Sc2PSb (space group P63/mmc), using the Sc2PBi cell parameters
functional: DFT-PBEsol
bulk modulus: 74 GPa

Sc4Fe3Pd (space group Cmmm)
functional: DFT-r2SCAN
remark: doubtful: two programs disagree under PBEsol
max. atomic spin moment ms: 2.700 μB

In5GaAs3Sb3 (space group Pmm2), (100) in-plane biaxial strain of -0.75%
functional: DFT-PBEsol
remark: doubtful
k (589 nm): 1.575

PbMg7S6Se2 (space group P3m1)
functional: DFT-PBEsol
volume per atom: 24.7 Å³/atom

AgBiTe2 (space group P4/mmm)
functional: RPA@r2SCAN
remark: doubtful: it includes the strain energy of another functional's geometry
formation energy per atom: -0.04 eV atom⁻¹

Mn4HgGaC2 (space group P-6m2), ferromagnetic
functional: MN15-L
DOS near EF (about ±0.2 eV): 0.266 states/eV per atom
spin polarization P close to the Fermi level: -2.05 %
max. atomic spin moment ms: 3.134 μB

Ni5Co2Pt4 (space group Cm), on the lattice of Ni5Co2Cu4
functional: DFT-r2SCAN
magnetic moment per atom: 0.81 μ_B/atom

Li2MnSnSe4 (space group I-4), (110) in-plane biaxial strain of +3%
functional: DFT-HSE06
max. atomic spin moment ms: 4.480 μB

Ga2SeS (space group R3m), ordered, space group R3m, 33% unlike pairs
functional: MACE-MPA-0+D3(BJ) (machine-learned potential)
volume per atom: 23.7 Å³/atom

HfTi2PdNi3P4 (space group Pm)
functional: DFT-PBEsol
bulk modulus: 176 GPa

HfZrGe2O8 (space group P-42m)
functional: DFT-r2SCAN
remark: doubtful
directional harmonic mean hole mass ⟨1/mh*⟩⁻¹: 1.601 m_e

Sr6ZnAl (space group Cmmm)
functional: DFT-HSE06
calculated band gap: 0.00 eV

Pb4GeS2Se3 (space group R-3m)
functional: r2SCAN+rVV10
calculated band gap: 0.49 eV

PbMoF6 (space group P312)
functional: DFT-PBEsol
volume per atom: 16.9 Å³/atom

Ag3CuRu2 (space group Amm2)
functional: DFT-PBEsol
formation energy per atom: 0.57 eV atom⁻¹

LaAgGa (space group P63/mmc)
functional: DFT-HSE06
formation energy per atom: -0.51 eV atom⁻¹

Y3Sb2Bi (space group P-3m1)
functional: PET-OMat-S (machine-learned potential)
wavenumber of the lowest-lying optical phonon at the Brillouin zone centre (negative if imaginary): 38.26 cm^-1

YIrP (space group P-6m2)
functional: DFT-HSE06
calculated band gap: 0.00 eV

PbAs (space group C2/m)
functional: DFT-r2SCAN
calculated band gap: 0.00 eV

SnPt2S3Se3 (space group P3m1), (0001) in-plane biaxial strain of -2.4%
functional: rVV10
remark: doubtful: two programs disagree under rVV10
directional harmonic mean hole mass ⟨1/mh*⟩⁻¹: 2.125 m_e

Ca2WSeO8 (space group P2/c), +0.75% uniaxial strain parallel to [100]
functional: DFT-r2SCAN
average electron effective mass: 1.06 m_e

TiFeNiGa (space group F-43m)
functional: DFT-r2SCAN
remark: not the ground state
volume per atom: 12.4 Å³/atom

EuPdRuGe2 (space group I-4m2)
functional: DFT-r2SCAN
magnetic moment per atom: 1.39 μ_B/atom

Mg2SnGe2O8 (space group C2/m)
functional: DFT-PBEsol
formation energy per atom: -2.08 eV atom⁻¹

C2N2O3 (space group Pnma)
functional: r2SCAN+D4
calculated smallest valence-to-conduction band gap at the same k-point: 2.967 eV

IrMn2Al3 (space group P4/mmm)
functional: WC
DOS near EF (about ±0.2 eV): 0.666 states/eV per atom
spin polarization P close to the Fermi level: -76.83 %
max. atomic spin moment ms: 1.711 μB
magneto-crystalline anisotropy energy per atom (positive values indicate an easy axis): 0.032 meV per atom
magnetocrystalline anisotropy energy per unit volume (positive values favor an easy axis): 0.401 MJ/m³
orbital moment of the most magnetic element: 0.052 μB

Ag2InSbSe4 (space group Cccm)
functional: DFT-HSE06
DOS near EF (about ±0.4 eV): 0.146 states/eV per atom

MgAgPt3Si (space group R3m)
functional: DFT-r2SCAN
volume per atom: 16.0 Å³/atom

BaYNaTe3 (space group Cmcm)
functional: DFT-PBEsol
density: 5.360 g cm⁻³
average nearest-neighbor distance: 3.001 Å
length of lattice vector a: 4.620 Å
lattice constant b: 14.90 Å
c-axis lattice parameter: 11.38 Å
mean Na-site bond distance (CN = 4): 2.869 Å

Si2Ge3 (space group R3m), pressurized to 6 GPa
functional: mBJ
calculated smallest valence-to-conduction band gap at the same k-point: 1.581 eV

CCl3F3Si (space group C2/m), pressurized to 2 GPa
functional: rVV10
calculated smallest valence-to-conduction band gap at the same k-point: 5.689 eV

MgY2Ag (space group I-4m2)
functional: DFT-r2SCAN
calculated band gap: 0.00 eV